HSE06@PBE run on Sr2GaSbO6 in Fm-3m finished: calculated minimum direct band gap = 2.827 eV
r2SCAN meta-GGA run on trigonal ordered Mg0.5Cd0.5Te in No. 156, +3% shear, axes [1-100] and [0001] finished: calculated minimum direct band gap = 1.740 eV